{"formula": "Al3PAs2", "sg": "Imm2", "xc": "GGA-PBE", "remark": "without LO-TO splitting", "highest optical phonon frequency at Γ [cm⁻¹]": 409}
{"formula": "Pb2TiMnO6", "sg": "P4/mmm", "case": "-2.4% uniaxial strain along [110], other dimensions held", "xc": "CHGNet 0.3.0 (machine-learned potential)", "energy relative to the unstrained structure [meV per atom]": 5.292, "uniaxial stress σ (positive in tension) [GPa]": -5.955}
{"formula": "Ta3NbO10", "sg": "Pm", "case": "at 5 GPa", "xc": "GGA-PBEsol", "V/N [Å3/atom]": 13}
{"formula": "Pt5PdGe2Si", "sg": "Amm2", "case": "-1.5% uniaxial strain along [010]", "xc": "GGA-PBEsol", "V/N [Å3/atom]": 15}